Calculated properties

1. clean copper (111) surface, reaction HfCp2Me2 → Hf(C5H5)2Me* + Me* (HfCp2Me2 = bis(cyclopentadienyl)dimethylhafnium) at a full inhibitor layer of pyridine (bound by pyridine → C5H4N* + ½ H2; 4.7 per nm²), less one molecule per cell,, 1.48 nm² slab cell, gas phase at 10 Pa: transition-state theory on rev-vdW-DF2//r²SCAN+rVV10 (remark: not checked against measurements; from a constrained structure, not a true saddle; its electronic state is in doubt; with estimated vibrations) Arrhenius activation energy of the reaction from the adsorbed state (250 °C) 1.78 eV, log10 of the rate constant of the reaction from the adsorbed state in s⁻¹ (250 °C) -5.1, log10 of the reverse rate constant in s⁻¹ (250 °C) 4.4, log10 of the forward rate per site in s⁻¹, ignoring the reverse reaction (250 °C) -14.2
2. hydroxylated monoclinic HfO2(-111), with 2.3 terminal OH and 2.3 bridging OH per nm², MoOCl4 adsorbed, 1.31 nm² cell: ωB97M-V//r²SCAN+rVV10 (remark: not checked against measurements; includes a surface proton's move; the adsorbed molecule has a nearly broken bond) molecular adsorption energy (negative if bound) -2.73 eV
3. OH-terminated amorphous SiO2 (4.1 OH nm⁻²), reaction O-[C3H9Si]* + TiI4 → O-TiI3* + [C3H9Si]I at a full inhibitor layer of (dimethylamino)trimethylsilane (bound by SiMe3(NMe2) + H* → SiC3H9* + C2H7N; 2.8 per nm²), less one molecule per cell,, 1.45 nm² slab cell, gas phase at 10 Pa: transition-state theory on optB88-vdW//r²SCAN+rVV10 (remark: not checked against measurements; one patch of a glass that a learned potential made; the slab has a lower form; with estimated vibrations) log10 of the net rate per site in s⁻¹, ignoring competing reactions (250 °C) -14.7, log10 of the net rate per site in s⁻¹, ignoring competing reactions (400 °C) -11.6, log10 of the net rate per site in s⁻¹, ignoring competing reactions (550 °C) -9.6
4. bare Ru(0001), reaction [C2H5O]* + Ru(EtCp)(dmpd) → dmpd* + [C2H5O]Ru(EtCp) (Ru(EtCp)(dmpd) = (2,4-dimethylpentadienyl)(ethylcyclopentadienyl)ruthenium) at a full inhibitor layer of ethanol (bound by EtOH → C2H5O* + ½ H2; 5.7 per nm²), 1.57 nm² cell, gas at 10 Pa: transition-state theory on rev-vdW-DF2//r²SCAN+rVV10 (remark: not checked against measurements; a higher saddle may lie on the way; an inhibitor lifts off the surface, over an unknown barrier; from a constrained structure, not a true saddle; the separated products may be too high; with estimated vibrations) log10 of the net rate per site in s⁻¹, ignoring competing reactions (150 °C) -34.2, log10 of the net rate per site in s⁻¹, ignoring competing reactions (250 °C) -27.2, log10 of the net rate per site in s⁻¹, ignoring competing reactions (350 °C) -22.5
5. TiN(111), with a full layer of O in the places of the next N, and H on one O in three, tetrakis(ethylmethylamido)hafnium adsorbed, 1.62 nm² cell: r²SCAN+rVV10 change in the cell's dipole moment on adsorption (positive if its positive end points outward) 0.16 e Å, change in work function on adsorption -0.18 eV, zero-point correction to the adsorption energy 0.06 eV
6. bare W(110), reaction Hf(NMe2)4 → Hf(NMe2)3* + NMe2* (Hf(NMe2)4 = tetrakis(dimethylamido)hafnium) at a full inhibitor layer of octylphosphonic acid (bound by OctPO3H2 → PC8H18O3* + ½ H2; 5.4 per nm²), 1.48 nm² cell, gas at 10 Pa: transition-state theory on optB88-vdW//r²SCAN+rVV10 (remark: not checked against measurements; a surface atom is drawn up, over an unknown barrier; from a constrained structure, not a true saddle; its electronic state is in doubt; the final products' energy is unknown; the inhibitors move aside, over an unknown barrier; with estimated vibrations) log10 of the net rate per site in s⁻¹, ignoring competing reactions (150 °C) -181.8, log10 of the net rate per site in s⁻¹, ignoring competing reactions (250 °C) -148.4, log10 of the net rate per site in s⁻¹, ignoring competing reactions (350 °C) -125.7
7. amorphous MoO3 with 4.1 OH per nm² (a model of molybdenum's native oxide), carrying the product of O-H* + Ru(dmpd)2 → O-Ru(dmpd)* + Hdmpd, H2 adsorbed, 1.46 nm² cell: optB88-vdW//r²SCAN+rVV10 (remark: not checked against measurements; one patch of a glass that a learned potential made; the precursor's own reaction is doubtful) molecular adsorption energy (negative if bound) -0.16 eV